transition-state theory on optB88-vdW//r²SCAN+rVV10 run on a-SiO₂ with a surface OH coverage of 4.1 per nm², reaction O-H* + Hf(NMe2)4 → O-Hf(NMe2)3* + HNMe2 (Hf(NMe2)4 = tetrakis(dimethylamido)hafnium) at a full inhibitor layer of tris(dimethylamino)(methyl)silane (bound by SiMe(NMe2)3 + H* → SiC5H15N2* + C2H7N; 1.4 per nm²), 1.45 nm² slab cell, gas phase at 10 Pa (remark: not checked against measurements; one patch of a glass that a learned potential made; the slab has a lower form; with estimated vibrations) finished: Arrhenius activation energy Ea with the adsorbed state as initial state, T = 250 °C = 0.63 eV, base-10 logarithm of the unimolecular rate constant from the adsorbed state in s⁻¹ at 250 °C = 3.6, log10 of the rate constant of the reverse reaction in s⁻¹ at 250 °C = 6.2, log10 of the reaction probability per surface collision at 250 °C = -4.8
DFT-r2SCAN run on hexagonal Ta₂AlC (#194), hydrogen trapped by the aluminum vacancy, H in 3-fold Ta coordination finished: net Bader charge of hydrogen = -0.57 e, H Bader volume = 6.6 Å³